Simulation summary

We ran TASK on r²SCAN+rVV10 geometries on a w-Al0.67Sc0.33N(0001) capacitor (Mo(110) electrodes, shorted, V = 0) (8 cation planes thick, ordered alloy with zigzag chains of the rarer cation, bcc Mo strained to fit the film, abrupt single-domain model, with Al in place of all the outermost cations at its top interface, polarized toward the top interface) (remark: not checked against measurements) and found that its n-type Schottky barrier shift at the top interface with respect to the stoichiometric case is -0.06 eV.
We ran RPBE on r²SCAN+rVV10 geometries on a w-Al0.67Sc0.33N(0001) capacitor (Pt(111) electrodes, shorted, V = 0) (8 cation planes thick, ordered alloy with zigzag chains of the rarer cation, fcc Pt strained to fit the film, abrupt single-domain model, with Hf in place of all the outermost cations at its top interface, polarized toward the top interface) (remark: not checked against measurements) and found that its n-type Schottky barrier shift at the top interface with respect to the stoichiometric case is -1.15 eV.